{"compound": "W2SSeTe2", "space_group": "P3m1", "system": "+3% biaxial strain in the (0001) plane, other dimensions held", "method": "rev-vdW-DF2", "remark": "without LO-TO splitting", "maximum zone-center phonon frequency (no LO-TO splitting) [cm^-1]": 366}
{"compound": "cubic germanium telluride", "method": "revTPSS", "computed energy band gap [eV]": 0.2, "measured": "GeTe (R3m): optical gap 0.8 eV (crystalline, approximate absorption edge, probably Burstein-shifted above the true gap)"}
{"compound": "TiO2 (titanium dioxide)", "space_group": "P2_1/c, #14", "system": "cell parameters taken from ZrO2", "method": "DFT (PBE)", "computed energy band gap [eV]": 2.5, "measured": "unstrained TiO2 (phase not stated): band gap 3.2 eV"}
{"compound": "Mn2PI", "space_group": "Cm, #8", "system": "-2% strain applied along the [100] axis", "method": "DFT (PBE)", "net magnetic moment μ [μB/atom]": 0.0}